{"formula": "solid In(C9H11F6N2O)(Me)2 (C9H11F6N2O has SMILES CN(C)CCN=C(C=C([O-])C(F)(F)F)C(F)(F)F)", "case": "molecular crystal, sp. gr. P21/c, Z_prim = 4, one ordered configuration of the disordered crystal", "xc": "r²SCAN-D4//rev-vdW-DF2", "remark": "the same calculation in rev-vdW-DF2 missed its lab check on differences between like compounds", "static sublimation energy without vibrational contributions [kJ mol⁻¹]": 105.1, "enthalpy of sublimation at 298 K [kJ mol⁻¹]": 99.2, "ΔE_disp (D4 part of the static sublimation energy) [kJ mol⁻¹]": 58.5}
{"formula": "solid C3H6Cl6Ge3 (SMILES [Cl][Ge]1([Cl])[CH2][Ge]([Cl])([Cl])[CH2][Ge]([Cl])([Cl])[CH2]1)", "case": "molecular solid, P1̄, 2 f.u. per primitive cell, assumed isostructural with the silicon analogue", "xc": "PBE0-D4//rev-vdW-DF2", "remark": "the same calculation in rev-vdW-DF2 missed its lab check on differences between like compounds", "static sublimation energy without vibrational contributions [kJ mol⁻¹]": 115.9, "enthalpy of sublimation at 298 K [kJ mol⁻¹]": 111.2, "ΔE_disp (D4 part of the static sublimation energy) [kJ mol⁻¹]": 123.7}
{"formula": "process 1/2 Nb₂Br₁₀ (solid) → NbBr₅ (gas)", "case": "molecular crystal, space group P1̄, Z = 1 in the primitive cell", "xc": "r²SCAN+rVV10//rev-vdW-DF2", "remark": "the same calculation in rev-vdW-DF2 missed its lab check on differences between like compounds", "static sublimation energy without vibrational contributions [kJ mol⁻¹]": 101.3, "enthalpy of sublimation at 298 K [kJ mol⁻¹]": 96.5}
{"formula": "process 1/4 Ir₄F₂₀ (solid) → IrF₅ (gas)", "case": "molecular solid, P21/c, 2 f.u. per primitive cell, assumed isostructural with the rhodium analogue", "xc": "PBE0-D4//rev-vdW-DF2", "remark": "the same calculation in rev-vdW-DF2 missed its lab check on differences between like compounds", "static sublimation energy without vibrational contributions [kJ mol⁻¹]": 180.9, "enthalpy of sublimation at 298 K [kJ mol⁻¹]": 175.5}